HSE predicts that Mg3CdSb8 (space group C222) has a theoretical band gap of 1.26 eV.

HSE predicts that BaSrBiAlO6 (space group F-43m) has a theoretical band gap of 1.51 eV.